First-principles data

amorphous HfO2 with 6.7 OH per nm², reaction [C6H6N]* + HfCp(OMe)3 → OMe* + [C6H6N]Hf(C5H5)(OMe)2 (HfCp(OMe)3 = (cyclopentadienyl)trimethoxohafnium) at a full inhibitor layer of aniline (bound by aniline + OH* → C6H6N* + H2O; 4.2 per nm²), 1.19 nm² cell, gas at 10 Pa; transition-state theory on rev-vdW-DF2//r2SCAN+rVV10 (remark: not checked against measurements; one patch of a glass that a learned potential made; with estimated vibrations); Arrhenius activation energy of the reaction from the adsorbed state (250 °C): 1.79 eV; log10 of the rate constant of the reaction from the adsorbed state in s⁻¹ (250 °C): -9.7; log10 of the reverse rate constant in s⁻¹ (250 °C): -5.7; log10 of the reaction probability per collision (250 °C): -23.5
H/Ru(0001) (θ = 1 ML, fcc hollows), reaction Hf(NMe2)4 → HfC8H24N4(H)* (in which its N bonds to the surface's H, with what it took from the surface in brackets; Hf(NMe2)4 = tetrakis(dimethylamido)hafnium), surface cell area 1.01 nm², p = 10 Pa; transition-state theory on r2SCAN+rVV10 (remark: this method missed its lab check on sticking probabilities; another reaction may be faster); Arrhenius activation energy of the reaction from the adsorbed state (250 °C): 0.64 eV; log10 of the prefactor of the reaction from the adsorbed state in s⁻¹ (250 °C): 13.9; log10 of the rate constant of the reaction from the adsorbed state in s⁻¹ (250 °C): 7.7; log10 of the reverse rate constant in s⁻¹ (250 °C): 6.1; log10 of the forward rate per site in s⁻¹, ignoring the reverse reaction (250 °C): 1.9
amorphous Si3N4 with 4.3 NH2 and 4.3 NH per nm², carrying the product of N-H* + MoO2(acac)2 → N-MoO2(acac)* + Hacac, reaction MoO2(acac)* + H2 → MoHO2* + Hacac, surface cell area 2.33 nm², p = 10 Pa; transition-state theory on HSE06-D3(BJ)//r2SCAN+rVV10 (remark: not checked against measurements; its edge-sharing tetrahedra may be unusually reactive; one patch of a glass that a learned potential made; the precursor's own reaction is doubtful; the reference surface relaxed to a lower form; the slab has a lower form); Arrhenius activation energy of the reaction from the adsorbed state (250 °C): 1.40 eV; log10 of the rate constant of the reaction from the adsorbed state in s⁻¹ (250 °C): -3.3; log10 of the reverse rate constant in s⁻¹ (250 °C): 9.3; log10 of the reaction probability per collision (250 °C): -15.8
bare C54-TiSi2(001), reaction C4H9S* + H2 → BuSH + H* at a full inhibitor layer of butanethiol (bound by BuSH → C4H9S* + H*; 5.1 per nm²), 1.57 nm² cell, gas at 10 Pa; transition-state theory on r2SCAN+rVV10 (remark: this method missed its lab check on layers' densities and losses; a higher saddle may lie on the way; the slab has a lower form); Arrhenius activation energy of the reaction from the adsorbed state (250 °C): 0.71 eV; log10 of the prefactor of the reaction from the adsorbed state in s⁻¹ (250 °C): 9.6; log10 of the rate constant of the reaction from the adsorbed state in s⁻¹ (250 °C): 2.7; log10 of the reverse rate constant in s⁻¹ (250 °C): 10.0; log10 of the reaction probability per collision (250 °C): -14.3
clean (111) facet of Cu, reaction Co(CO)3(NO) → Co(CO)2(NO)* + CO* at a full inhibitor layer of aniline (bound by aniline → C6H6N* + ½ H2; 5.4 per nm²), surface cell area 1.48 nm², p = 10 Pa; transition-state theory on rev-vdW-DF2//r2SCAN+rVV10 (remark: not checked against measurements; a surface atom is drawn up, over an unknown barrier; an unconfirmed saddle; with estimated vibrations); Arrhenius activation energy of the reaction from the adsorbed state (250 °C): 2.27 eV; log10 of the rate constant of the reaction from the adsorbed state in s⁻¹ (250 °C): -9.3; log10 of the reverse rate constant in s⁻¹ (250 °C): 12.1; log10 of the forward rate per site in s⁻¹, ignoring the reverse reaction (250 °C): -20.5
methylated amorphous SiO2 (a model of SiOCH), with 2.8 Si-CH3 and 1.4 OH per nm², carrying the product of O-H* + MoCp2H2 → O-MoH2(C5H5)* + CpH, reaction MoH2(C5H5)* + H2 → MoH3(C5H5)* + H* (with that H on an atom that held the fragment), 1.45 nm² cell, gas at 10 Pa; transition-state theory on r2SCAN+rVV10 (remark: not checked against measurements; one patch of a glass that a learned potential made; the slab may have a lower form; with estimated vibrations); Arrhenius activation energy of the reaction from the adsorbed state (250 °C): 1.45 eV; log10 of the prefactor of the reaction from the adsorbed state in s⁻¹ (250 °C): 13.3; log10 of the rate constant of the reaction from the adsorbed state in s⁻¹ (250 °C): -0.6; log10 of the reverse rate constant in s⁻¹ (250 °C): 13.0; log10 of the forward rate per site in s⁻¹, ignoring the reverse reaction (250 °C): -9.1
OH-terminated a-WO₃ (4.1 OH/nm²) as a model for tungsten native oxide, reaction O-H* + HfCl4 → O-HfCl3* + HCl at a full inhibitor layer of 3-hexyne (bound by hexyne + H* → C6H11*; 2.7 per nm²), surface cell area 1.46 nm², p = 10 Pa; transition-state theory on r2SCAN+rVV10 (remark: not checked against measurements; from a constrained structure, not a true saddle; one patch of a glass that a learned potential made; the products lie above the transition state; with estimated vibrations); Arrhenius activation energy of the reaction from the adsorbed state (250 °C): 1.11 eV; log10 of the prefactor of the reaction from the adsorbed state in s⁻¹ (250 °C): 13.1; log10 of the rate constant of the reaction from the adsorbed state in s⁻¹ (250 °C): 2.4; log10 of the reaction probability per collision (250 °C): -9.5
TiN(111), with a full layer of NH in the places of the next N, reaction Mo(CO)6 → Mo(CO)5* + CO, 0.93 nm² cell, gas at 10 Pa; transition-state theory on optB88-vdW//r2SCAN+rVV10 (remark: r2SCAN+rVV10 missed its lab check on sticking probabilities; a lower path may exist); Arrhenius activation energy of the reaction from the adsorbed state (250 °C): 1.21 eV; log10 of the rate constant of the reaction from the adsorbed state in s⁻¹ (250 °C): 1.9; log10 of the reverse rate constant in s⁻¹ (250 °C): 7.6; log10 of the reaction probability per collision (250 °C): -10.2
clean (110) facet of W, reaction Mo(MeCp)(CO)2(NO) → Mo(MeCp)(CO)2(NO)* (between the inhibitors; Mo(MeCp)(CO)2(NO) = dicarbonyl(methylcyclopentadienyl)(nitrosyl)molybdenum) at a full inhibitor layer of butanethiol (bound by BuSH → C4H9S* + ½ H2; 6.1 per nm²), less one molecule per cell,, surface cell area 1.48 nm², p = 10 Pa; transition-state theory on rev-vdW-DF2//r2SCAN+rVV10 (remark: not checked against measurements; from a constrained structure, not a true saddle; the reference layer relaxed to a lower form; the top may be a constrained point on the way into the layer; with estimated vibrations); Arrhenius activation energy of the reaction from the adsorbed state (250 °C): 1.57 eV; log10 of the rate constant of the reaction from the adsorbed state in s⁻¹ (250 °C): -3.1; log10 of the reverse rate constant in s⁻¹ (250 °C): -10.0; log10 of the reaction probability per collision (250 °C): -16.7
wurtzite CoO(0001) with 5.7 bridging OH per nm² (a model of cobalt's native oxide), carrying the product of Ru(EtCp)2 → C14H17Ru* + H* (by C-H scission, and then H2O leaves to the gas, taking the surface's OH with it), reaction Ru(EtCp)(C7H8)* + H2 → RuH(C7H8)* + EtCpH, 1.40 nm² cell, gas at 10 Pa; transition-state theory on optB88-vdW//r2SCAN+rVV10 (remark: not checked against measurements; a higher saddle may lie on the way; a lower path may exist; a spin crossing wasn't calculated; the precursor's own reaction is doubtful; this method nearly closes the oxide's gap); Arrhenius activation energy of the reaction from the adsorbed state (250 °C): 1.28 eV; log10 of the rate constant of the reaction from the adsorbed state in s⁻¹ (250 °C): -2.0; log10 of the reverse rate constant in s⁻¹ (250 °C): 10.3; log10 of the reaction probability per collision (250 °C): -15.7
non-crystalline Ta₂O₅ with 4.7 OH nm⁻², on which O-H* + MoOF₄ → O-MoOF₃* + HF has taken place, reaction MoOF3* + H2 → MoHOF2* + HF, surface cell area 1.27 nm², p = 10 Pa; transition-state theory on optB88-vdW//r2SCAN+rVV10 (remark: not checked against measurements; an unconfirmed saddle; one patch of a glass that a learned potential made; the precursor's own reaction is doubtful; the slab has a lower form; with estimated vibrations); Arrhenius activation energy of the reaction from the adsorbed state (250 °C): 1.27 eV; log10 of the rate constant of the reaction from the adsorbed state in s⁻¹ (250 °C): -1.1; log10 of the reaction probability per collision (250 °C): -15.2
pristine NiAl(110), reaction Ru(EtCp)2 → C14H17Ru* + H* (by C-H scission; Ru(EtCp)2 = bis(ethylcyclopentadienyl)ruthenium), surface cell area 0.92 nm², p = 10 Pa; transition-state theory on rev-vdW-DF2//r2SCAN+rVV10 (remark: this method missed its lab check on sticking probabilities; crowded by its periodic images); Arrhenius activation energy of the reaction from the adsorbed state (250 °C): 0.74 eV; log10 of the rate constant of the reaction from the adsorbed state in s⁻¹ (250 °C): 5.6; log10 of the reverse rate constant in s⁻¹ (250 °C): 10.6; log10 of the reaction probability per collision (250 °C): -3.9